DFT-r2SCAN predicts that an O atom (bonded to 2 Ga and 1 Zn; 2.51 Å from the defect) at an O vacancy (charge +2; the missing O was bonded to 3 Ga; nearest metals Ga at 2.2 Å, Ga at 2.5 Å, Ga at 2.6 Å, Ga at 3.1 Å and Zn at 3.1 Å) in amorphous oxide of Ga and Zn in the atomic ratio 5:1 (remark: not checked against measurements; a learned potential made the glass; without the cell's charged background, about 0.2 eV higher per unit of positive charge; with the core hole its sign may differ) has an O 1s binding energy shift without final-state effects, relative to the O average in the defect-free film of -0.13 eV and an initial-state ΔBE(O 1s) vs. the same atom without the defect of 0.51 eV. DFT-r2SCAN gives an O atom (bonded to 2 Ga and 1 Zn; 1.63 Å from the defect) at an O vacancy holding two H (charge +2; as one H on metal and a hydroxyl; the missing O was bonded to 3 Ga and 1 Zn; nearest metals Ga at 1.8 Å, Ga at 2.0 Å, Ga at 2.4 Å, Zn at 2.7 Å and Ga at 3.5 Å) in amorphous multicomponent oxide with In, Ga and Zn cations in a mole ratio of 1:4:1 (remark: not checked against measurements; a learned potential made the glass; without the cell's charged background, about 0.2 eV higher per unit of positive charge; with the core hole its sign may differ) an O 1s binding energy shift without final-state effects, relative to the O average in the defect-free film of 0.09 eV and an initial-state ΔBE(O 1s) vs. the same atom without the defect of 0.91 eV. DFT-r2SCAN predicts that an O atom (bonded to 2 Ga and 1 Zn; 2.78 Å from the defect) at an O vacancy holding one H (charge +1; as H on metal; the missing O was bonded to 4 Zn; nearest metals Zn at 2.0 Å, Zn at 2.0 Å, Zn at 2.9 Å, Zn at 2.9 Å and Zn at 3.3 Å) in amorphous multicomponent oxide with In, Ga and Zn cations in a mole ratio of 1:3:6 (remark: not checked against measurements; a learned potential made the glass; without the cell's charged background, about 0.2 eV higher per unit of positive charge; with the core hole its sign may differ) has an O 1s binding energy shift without final-state effects, relative to the O average in the defect-free film of 0.32 eV and an initial-state ΔBE(O 1s) vs. the same atom without the defect of 0.04 eV. DFT-r2SCAN gives an O atom (neighbours Zn at 1.94 Å (which has 4 O), Zn at 2.03 Å (4 O), Zn at 2.11 Å (4 O), In at 2.13 Å (6 O); 3.46 Å from the defect) at an O vacancy (charge +2; the missing O was bonded to 2 In and 2 Zn; nearest metals Zn at 2.1 Å, In at 2.2 Å, In at 2.3 Å, Zn at 2.5 Å and Ga at 2.7 Å) in a-InGaZnO4 cooled at a rate of 3 × 10¹² K/s (remark: not checked against measurements; a learned potential made the glass; includes a lasting rearrangement of the glass; without the cell's charged background, about 0.2 eV higher per unit of positive charge; with the core hole its sign may differ) an O 1s binding energy shift without final-state effects, relative to the O average in the defect-free film of -0.11 eV and an initial-state ΔBE(O 1s) vs. the same atom without the defect of 0.62 eV. DFT-r2SCAN gives an O atom (bonded to 3 Ga; 3.23 Å from the defect) at interstitial H (charge -1; as a hydroxyl; nearest metals Ga at 2.5 Å, In at 2.7 Å, In at 3.0 Å, Ga at 3.1 Å and Zn at 3.1 Å) in amorphous multicomponent oxide with In, Ga and Zn cations in a mole ratio of 1:2:1 (remark: not checked against measurements; a learned potential made the glass; it may ionize in a larger cell; metals trap two of the electrons, and in HSE06 such forms are almost never as stable as charge +1; without the cell's charged background, about 0.2 eV higher per unit of positive charge; with the core hole its sign may differ) an O 1s binding energy shift without final-state effects, relative to the O average in the defect-free film of 0.27 eV and an initial-state ΔBE(O 1s) vs. the same atom without the defect of 0.24 eV. DFT-r2SCAN gives an O atom (bonded to 3 In; 3.66 Å from the defect) at interstitial H (charge +1; as a hydroxyl; nearest metals In at 2.7 Å, In at 2.8 Å, Zn at 2.8 Å, In at 2.9 Å and In at 3.1 Å) in amorphous In-Zn oxide (In:Zn = 2:1) (remark: not checked against measurements; a learned potential made the glass; without the cell's charged background, about 0.2 eV higher per unit of positive charge; with the core hole its sign may differ) an O 1s binding energy shift without final-state effects, relative to the O average in the defect-free film of -0.07 eV and an initial-state ΔBE(O 1s) vs. the same atom without the defect of 0.24 eV. DFT-r2SCAN gives an O atom (bonded to 3 In; 2.93 Å from the defect) at an O vacancy holding one H (charge -1; as H on metal; the missing O was bonded to 2 In and 1 Ga; nearest metals In at 1.6 Å, In at 2.1 Å, Ga at 2.4 Å, Zn at 3.6 Å and In at 3.9 Å) in amorphous multicomponent oxide with In, Ga and Zn cations in a mole ratio of 10:1:1 (remark: not checked against measurements; a learned potential made the glass; it may ionize in a larger cell; metals trap two of the electrons, and in HSE06 such forms are almost never as stable as charge +1; without the cell's charged background, about 0.2 eV higher per unit of positive charge; with the core hole its sign may differ) an O 1s binding energy shift without final-state effects, relative to the O average in the defect-free film of 0.09 eV and an initial-state ΔBE(O 1s) vs. the same atom without the defect of -0.01 eV. DFT-r2SCAN gives an O atom (bonded to 3 Ga; 3.33 Å from the defect) at an O vacancy (charge +2; the missing O was bonded to 3 Ga; nearest metals Ga at 1.8 Å, Ga at 2.1 Å, Ga at 2.4 Å, Ga at 2.8 Å and Ga at 3.3 Å) in amorphous form of Ga2O3 (remark: not checked against measurements; a learned potential made the glass; the structure isn't a minimum in HSE06; includes a lasting rearrangement of the glass; without the cell's charged background, about 0.2 eV higher per unit of positive charge; with the core hole its sign may differ) an O 1s binding energy shift without final-state effects, relative to the O average in the defect-free film of 0.32 eV and an initial-state ΔBE(O 1s) vs. the same atom without the defect of 0.30 eV. DFT-r2SCAN predicts that an O atom (bonded to 2 In and 1 Ga; 3.13 Å from the defect) at interstitial H (charge -1; as a hydroxyl; nearest metals In at 2.5 Å, In at 2.7 Å, In at 2.8 Å, In at 3.2 Å and In at 3.3 Å) in amorphous In-Ga-Zn oxide (In:Ga:Zn = 4:1:1) (remark: not checked against measurements; a learned potential made the glass; metals trap two of the electrons, and in HSE06 such forms are almost never as stable as charge +1; includes a lasting rearrangement of the glass; without the cell's charged background, about 0.2 eV higher per unit of positive charge; with the core hole its sign may differ) has an O 1s binding energy shift without final-state effects, relative to the O average in the defect-free film of 0.03 eV and an initial-state ΔBE(O 1s) vs. the same atom without the defect of 0.00 eV. DFT-r2SCAN gives an O atom (bonded to 2 Ga and 1 Zn; 3.73 Å from the defect) at an O vacancy holding two H (charge +2; as one H on metal and a hydroxyl; the missing O was bonded to 2 Ga and 1 Zn; nearest metals Zn at 1.7 Å, Ga at 1.8 Å, Ga at 3.1 Å, Ga at 3.3 Å and Ga at 3.3 Å) in amorphous Ga-Zn oxide (Ga:Zn = 2:1) (remark: not checked against measurements; a learned potential made the glass; includes a lasting rearrangement of the glass; without the cell's charged background, about 0.2 eV higher per unit of positive charge; with the core hole its sign may differ) an O 1s binding energy shift without final-state effects, relative to the O average in the defect-free film of 0.24 eV and an initial-state ΔBE(O 1s) vs. the same atom without the defect of 0.46 eV. DFT-r2SCAN gives an O atom (bonded to 2 In, 1 Ga and 1 Zn; 2.60 Å from the defect) at interstitial H (charge -1; as H on metal; nearest metals Zn at 1.6 Å, Ga at 1.8 Å, In at 2.8 Å, In at 3.1 Å and In at 3.3 Å) in amorphous multicomponent oxide with In, Ga and Zn cations in a mole ratio of 2:1:2 (remark: not checked against measurements; a learned potential made the glass; usually not the lowest form at this charge; without the cell's charged background, about 0.2 eV higher per unit of positive charge; with the core hole its sign may differ) an O 1s binding energy shift without final-state effects, relative to the O average in the defect-free film of 0.19 eV and an initial-state ΔBE(O 1s) vs. the same atom without the defect of -0.23 eV. DFT-r2SCAN predicts that an O atom (bonded to 1 In, 1 Ga and 1 Zn; 3.10 Å from the defect) at an O vacancy holding one H (charge -1; as H on metal; the missing O was bonded to 1 In, 1 Ga and 1 Zn; nearest metals Zn at 1.7 Å, Ga at 1.7 Å, In at 2.3 Å, In at 2.8 Å and Zn at 3.2 Å) in amorphous multicomponent oxide with In, Ga and Zn cations in a mole ratio of 2:1:3 (remark: not checked against measurements; a learned potential made the glass; it may ionize in a larger cell; metals trap two of the electrons, and in HSE06 such forms are almost never as stable as charge +1; without the cell's charged background, about 0.2 eV higher per unit of positive charge; with the core hole its sign may differ) has an O 1s binding energy shift without final-state effects, relative to the O average in the defect-free film of -0.59 eV and an initial-state ΔBE(O 1s) vs. the same atom without the defect of -0.27 eV. DFT-r2SCAN predicts that an O atom (bonded to 2 In and 1 Ga; 3.19 Å from the defect) at an O vacancy holding two H (charge 0; as two H on metals; the missing O was bonded to 2 In and 2 Ga; nearest metals Ga at 1.8 Å, In at 2.3 Å, Ga at 2.5 Å, In at 2.6 Å and Ga at 3.5 Å) in amorphous oxide of In and Ga in the atomic ratio 3:1 (remark: not checked against measurements; a learned potential made the glass; with the core hole its sign may differ) has an O 1s binding energy shift without final-state effects, relative to the O average in the defect-free film of -0.05 eV and an initial-state ΔBE(O 1s) vs. the same atom without the defect of 0.08 eV. DFT-r2SCAN gives an O atom (neighbours Ga at 1.88 Å (which has 4 O), Ga at 2.02 Å (5 O), In at 2.29 Å (5 O), In at 2.39 Å (6 O)) in amorphous In-Ga-Zn oxide (In:Ga:Zn = 3:2:1) (defect-free, quenched sample 4) (remark: not checked against measurements; a learned potential made the glass) an O 1s binding energy shift without final-state effects, relative to the O average in the defect-free film of 0.45 eV. DFT-r2SCAN gives an O atom (bonded to 2 In and 1 Ga; 3.59 Å from the defect) at interstitial H (charge +1; as a hydroxyl; nearest metals Ga at 2.4 Å, Ga at 2.5 Å, Ga at 2.5 Å, Ga at 2.6 Å and In at 3.2 Å) in amorphous In-Ga oxide (In:Ga = 1:1) (remark: not checked against measurements; a learned potential made the glass; without the cell's charged background, about 0.2 eV higher per unit of positive charge; with the core hole its sign may differ) an O 1s binding energy shift without final-state effects, relative to the O average in the defect-free film of -0.25 eV and an initial-state ΔBE(O 1s) vs. the same atom without the defect of 0.08 eV. DFT-r2SCAN gives an O atom (bonded to 1 Ga and 3 Zn; 3.17 Å from the defect) at an O vacancy holding two H (charge 0; as two H on metals; the missing O was bonded to 1 Ga and 2 Zn; nearest metals Ga at 1.8 Å, Zn at 2.0 Å, Zn at 2.1 Å, Zn at 2.8 Å and Zn at 3.7 Å) in amorphous oxide of Ga and Zn in the atomic ratio 1:1 (remark: not checked against measurements; a learned potential made the glass; with the core hole its sign may differ) an O 1s binding energy shift without final-state effects, relative to the O average in the defect-free film of -0.25 eV and an initial-state ΔBE(O 1s) vs. the same atom without the defect of 0.08 eV. DFT-r2SCAN gives an O atom (bonded to 3 In and 1 Zn; 2.94 Å from the defect) at an O vacancy (charge 0; the missing O was bonded to 3 In and 1 Ga; nearest metals In at 1.5 Å, Ga at 1.8 Å, In at 2.3 Å, In at 2.4 Å and Zn at 3.0 Å) in amorphous multicomponent oxide with In, Ga and Zn cations in a mole ratio of 3:1:2 (remark: not checked against measurements; a learned potential made the glass; it may ionize in a larger cell; with the core hole its sign may differ) an O 1s binding energy shift without final-state effects, relative to the O average in the defect-free film of 0.03 eV and an initial-state ΔBE(O 1s) vs. the same atom without the defect of 0.04 eV. DFT-r2SCAN predicts that an O atom (bonded to 3 In; to 4 In without the defect; 3.47 Å from the defect) at interstitial H (charge +1; as a hydroxyl; nearest metals In at 2.6 Å, In at 2.7 Å, In at 3.1 Å, In at 3.3 Å and In at 3.4 Å) in amorphous form of In2O3 (remark: not checked against measurements; a learned potential made the glass; includes a lasting rearrangement of the glass; without the cell's charged background, about 0.2 eV higher per unit of positive charge; with the core hole its sign may differ) has an O 1s binding energy shift without final-state effects, relative to the O average in the defect-free film of -0.40 eV and an initial-state ΔBE(O 1s) vs. the same atom without the defect of -0.15 eV. DFT-r2SCAN predicts that an O atom (bonded to 2 In and 2 Zn; 3.41 Å from the defect) at an O vacancy holding one H (charge -1; as H on metal; the missing O was bonded to 2 In and 2 Zn; nearest metals In at 1.6 Å, In at 2.0 Å, Zn at 2.1 Å, Zn at 3.2 Å and Zn at 3.5 Å) in amorphous multicomponent oxide with In, Ga and Zn cations in a mole ratio of 5:1:3 (remark: not checked against measurements; a learned potential made the glass; metals trap two of the electrons, and in HSE06 such forms are almost never as stable as charge +1; without the cell's charged background, about 0.2 eV higher per unit of positive charge; with the core hole its sign may differ) has an O 1s binding energy shift without final-state effects, relative to the O average in the defect-free film of 0.30 eV and an initial-state ΔBE(O 1s) vs. the same atom without the defect of -0.12 eV. DFT-r2SCAN predicts that an O atom (bonded to 1 In, 1 Ga and 1 Zn; 3.13 Å from the defect) at an O vacancy (charge 0; the missing O was bonded to 1 Ga and 3 Zn; nearest metals Ga at 1.4 Å, Zn at 1.7 Å, Zn at 1.7 Å, Zn at 2.3 Å and Zn at 3.3 Å) in amorphous In-Ga-Zn oxide (In:Ga:Zn = 1:1:2) (remark: not checked against measurements; a learned potential made the glass; with the core hole its sign may differ) has an O 1s binding energy shift without final-state effects, relative to the O average in the defect-free film of -0.15 eV and an initial-state ΔBE(O 1s) vs. the same atom without the defect of -0.06 eV. DFT-r2SCAN gives an O atom (neighbours Ga at 1.88 Å (which has 5 O), Ga at 1.88 Å (5 O), Ga at 1.97 Å (5 O)) in amorphous In-Ga oxide (In:Ga = 1:5) (defect-free, quenched sample 4) (remark: not checked against measurements; a learned potential made the glass) an O 1s binding energy shift without final-state effects, relative to the O average in the defect-free film of -0.23 eV. DFT-r2SCAN gives an O atom (bonded to 1 Ga and 3 Zn; 2.63 Å from the defect) at an O vacancy with one H 2.1 Å away (charge -1; as H on metal; the missing O was bonded to 1 Ga and 2 Zn; the metals nearest to the vacant site are Ga at 1.4 Å, Zn at 1.7 Å, Zn at 1.7 Å, Zn at 2.9 Å and Ga at 3.2 Å) in amorphous oxide of Ga and Zn in the atomic ratio 1:5 (remark: not checked against measurements; a learned potential made the glass; metals trap two of the electrons, and in HSE06 such forms are almost never as stable as charge +1; without the cell's charged background, about 0.2 eV higher per unit of positive charge; with the core hole its sign may differ) an O 1s binding energy shift without final-state effects, relative to the O average in the defect-free film of 0.08 eV and an initial-state ΔBE(O 1s) vs. the same atom without the defect of -0.20 eV. DFT-r2SCAN gives an O atom (bonded to 1 In and 3 Zn; 3.18 Å from the defect) (the higher in shift of 2 such) at an O vacancy holding one H (charge -1; as H on metal; the missing O was bonded to 3 In and 2 Zn; nearest metals In at 1.8 Å, Zn at 2.1 Å, In at 2.3 Å, In at 2.8 Å and Zn at 2.9 Å) in amorphous oxide of In and Zn in the atomic ratio 1:2 (remark: not checked against measurements; a learned potential made the glass; it may ionize in a larger cell; metals trap two of the electrons, and in HSE06 such forms are almost never as stable as charge +1; without the cell's charged background, about 0.2 eV higher per unit of positive charge; with the core hole its sign may differ) an O 1s binding energy shift without final-state effects, relative to the O average in the defect-free film of 0.41 eV and an initial-state ΔBE(O 1s) vs. the same atom without the defect of 0.17 eV. DFT-r2SCAN predicts that an O atom (bonded to 1 In, 1 Ga and 1 Zn; 3.37 Å from the defect) at an O vacancy (charge +2; the missing O was bonded to 4 Zn; nearest metals Zn at 1.9 Å, Zn at 2.0 Å, Zn at 2.2 Å, Zn at 2.5 Å and Zn at 3.4 Å) in amorphous In-Ga-Zn oxide (In:Ga:Zn = 1:1:4) (remark: not checked against measurements; a learned potential made the glass; includes a lasting rearrangement of the glass; without the cell's charged background, about 0.2 eV higher per unit of positive charge; with the core hole its sign may differ) has an O 1s binding energy shift without final-state effects, relative to the O average in the defect-free film of 0.47 eV and an initial-state ΔBE(O 1s) vs. the same atom without the defect of 0.59 eV. DFT-r2SCAN gives an O atom (bonded to 3 In and 1 Zn; 3.19 Å from the defect) at an O vacancy holding two H (charge +2; as one H on metal and a hydroxyl; the missing O was bonded to 3 In; nearest metals In at 2.0 Å, In at 2.1 Å, In at 2.3 Å, Zn at 3.4 Å and In at 3.6 Å) in amorphous In-Zn oxide (In:Zn = 5:1) (remark: not checked against measurements; a learned potential made the glass; without the cell's charged background, about 0.2 eV higher per unit of positive charge; with the core hole its sign may differ) an O 1s binding energy shift without final-state effects, relative to the O average in the defect-free film of 0.64 eV and an initial-state ΔBE(O 1s) vs. the same atom without the defect of 0.34 eV. DFT-r2SCAN predicts that an O atom (bonded to 2 In and 1 Zn; 3.36 Å from the defect) at interstitial H (charge -1; as H on metal; nearest metals Zn at 1.6 Å, In at 2.0 Å, Zn at 2.4 Å, Zn at 2.7 Å and Zn at 3.1 Å) in amorphous oxide of In and Zn in the atomic ratio 1:1 (remark: not checked against measurements; a learned potential made the glass; usually not the lowest form at this charge; includes a lasting rearrangement of the glass; without the cell's charged background, about 0.2 eV higher per unit of positive charge; with the core hole its sign may differ) has an O 1s binding energy shift without final-state effects, relative to the O average in the defect-free film of -0.62 eV and an initial-state ΔBE(O 1s) vs. the same atom without the defect of 0.02 eV. DFT-r2SCAN predicts that an O atom (bonded to 5 Zn; to 4 Zn without the defect; 3.59 Å from the defect) at interstitial H (charge +1; as a hydroxyl; nearest metals Zn at 2.4 Å, Zn at 2.4 Å, Zn at 2.5 Å, Zn at 2.8 Å and Zn at 2.8 Å) in amorphous oxide of In and Zn in the atomic ratio 1:5 (remark: not checked against measurements; a learned potential made the glass; without the cell's charged background, about 0.2 eV higher per unit of positive charge; with the core hole its sign may differ) has an O 1s binding energy shift without final-state effects, relative to the O average in the defect-free film of 0.18 eV and an initial-state ΔBE(O 1s) vs. the same atom without the defect of -0.11 eV. DFT-r2SCAN predicts that an O atom (bonded to 3 In; 3.15 Å from the defect) at an O vacancy (charge +2; the missing O was bonded to 3 Ga; nearest metals Ga at 2.0 Å, Ga at 2.1 Å, Ga at 2.2 Å, In at 3.2 Å and Ga at 3.7 Å) in amorphous oxide of In and Ga in the atomic ratio 1:2 (remark: not checked against measurements; a learned potential made the glass; includes a lasting rearrangement of the glass; without the cell's charged background, about 0.2 eV higher per unit of positive charge; with the core hole its sign may differ) has an O 1s binding energy shift without final-state effects, relative to the O average in the defect-free film of -0.07 eV and an initial-state ΔBE(O 1s) vs. the same atom without the defect of 0.22 eV. DFT-r2SCAN predicts that an O atom (bonded to 3 In and 1 Zn; 3.15 Å from the defect) at an O vacancy holding one H (charge +1; as H on metal; the missing O was bonded to 2 In and 2 Zn; nearest metals Zn at 1.7 Å, Zn at 1.8 Å, In at 2.5 Å, In at 2.7 Å and Zn at 3.6 Å) in amorphous In-Ga-Zn oxide (In:Ga:Zn = 3:1:1) (remark: not checked against measurements; a learned potential made the glass; without the cell's charged background, about 0.2 eV higher per unit of positive charge; with the core hole its sign may differ) has an O 1s binding energy shift without final-state effects, relative to the O average in the defect-free film of -0.01 eV and an initial-state ΔBE(O 1s) vs. the same atom without the defect of 0.10 eV. DFT-r2SCAN gives an O atom (bonded to 1 Ga and 3 Zn; 2.81 Å from the defect) at an O vacancy holding one H (charge +1; as H on metal; the missing O was bonded to 4 Zn; nearest metals Zn at 1.7 Å, Zn at 2.0 Å, Zn at 2.2 Å, Zn at 2.7 Å and Zn at 3.2 Å) in amorphous oxide of Ga and Zn in the atomic ratio 1:2 (remark: not checked against measurements; a learned potential made the glass; without the cell's charged background, about 0.2 eV higher per unit of positive charge; with the core hole its sign may differ) an O 1s binding energy shift without final-state effects, relative to the O average in the defect-free film of 0.00 eV and an initial-state ΔBE(O 1s) vs. the same atom without the defect of 0.03 eV. DFT-r2SCAN gives an O atom (bonded to 1 In, 1 Ga and 2 Zn; 2.93 Å from the defect) at an O vacancy holding two H (charge 0; as two H on metals; the missing O was bonded to 2 Ga and 2 Zn; nearest metals Zn at 1.9 Å, Ga at 2.0 Å, Ga at 2.1 Å, Zn at 2.4 Å and Zn at 3.4 Å) in amorphous In-Ga-Zn oxide (In:Ga:Zn = 1:3:2) (remark: not checked against measurements; a learned potential made the glass; with the core hole its sign may differ) an O 1s binding energy shift without final-state effects, relative to the O average in the defect-free film of -0.19 eV and an initial-state ΔBE(O 1s) vs. the same atom without the defect of 0.15 eV. DFT-r2SCAN gives an O atom (bonded to 1 In and 2 Ga; 2.94 Å from the defect) at interstitial H (charge -1; as a hydroxyl; nearest metals Zn at 2.4 Å, Ga at 2.6 Å, In at 2.7 Å, In at 2.8 Å and Ga at 3.0 Å) in amorphous In-Ga-Zn oxide (In:Ga:Zn = 2:3:1) (remark: not checked against measurements; a learned potential made the glass; it may ionize in a larger cell; metals trap two of the electrons, and in HSE06 such forms are almost never as stable as charge +1; without the cell's charged background, about 0.2 eV higher per unit of positive charge; with the core hole its sign may differ) an O 1s binding energy shift without final-state effects, relative to the O average in the defect-free film of 0.06 eV and an initial-state ΔBE(O 1s) vs. the same atom without the defect of -0.21 eV.